Calculated properties

* AuC2N3 [Cmcm]: DFT-LDA (remark: doubtful: it relaxed to a cell whose proportions differ from the given one's by over 8%) electron effective mass 0.20 m_e